Calculated properties

Task: estimate the LAK on r²SCAN geometries result for β-Ga2O3 (C2/m) with Nb on 8.33% of the Ga sites (3.2×10²¹ cm⁻³) (periodic array of neutral dopants, site beside 6 O, at the undoped r2SCAN lattice, site symmetry m, no spin-orbit coupling) (remark: not checked against measurements; dopant states pin the Fermi level, so the carrier count is an estimate).
Answer: mean energy of the minority-spin Nb d level in the conduction band (above the valence band edge) 6.17 eV, bottom of the minority-spin Nb d level in the conduction band (above the valence band edge) 5.57 eV, top of the minority-spin Nb d level in the conduction band (above the valence band edge) 6.71 eV, electron filling of the minority-spin niobium d level within the conduction band 0.0 % and share on Nb of the minority-spin Nb d level in the conduction band 66 %